DFT results

Q: What does r2SCAN ΔSCF give for the O atom (of those within 4 Å) whose 1s level changes most at an O vacancy (charge +2) in amorphous In-Ga-Zn oxide (In:Ga:Zn = 3:2:1) (remark: not checked against measurements; a learned potential made the glass; some sites include a lasting rearrangement of the glass)?
A: The 1σ width of the O 1s core-level shift (CLS) distribution for 8 sites is 0.51 eV.

Q: What does HSE06 ΔSCF on r2SCAN geometries give for the O atom (of those within 4 Å) whose 1s level changes most at interstitial H (charge -1) in amorphous In-Ga-Zn oxide (In:Ga:Zn = 1:3:6) (remark: not checked against measurements; a learned potential made the glass; some sites include a lasting rearrangement of the glass; most sites probably have a lower form)?
A: The 1σ width of the O 1s core-level shift (CLS) distribution for 16 sites is 0.54 eV.

Task: estimate the HSE06 ΔSCF on r2SCAN geometries result for a hydroxyl's O at interstitial H (charge -1; with two electrons trapped on metals) in amorphous InGaO_x (In/Ga = 1/1) (remark: a learned potential made the glass; some sites may ionize in a larger cell; some sites aren't minima in HSE06; most sites include a lasting rearrangement of the glass; most sites are probably less stable than at charge +1).
Answer: 1σ width of the O 1s core-level shift (CLS) distribution for 16 sites 0.56 eV

Task: estimate the HSE06 ΔSCF on r2SCAN geometries result for a hydroxyl's O at interstitial H (charge +1) in amorphous InGaZnO_x (In/Ga/Zn molar ratio 2/1/3) (remark: a learned potential made the glass; some sites include a lasting rearrangement of the glass).
Answer: 1σ width of the O 1s core-level shift (CLS) distribution for 8 sites 0.47 eV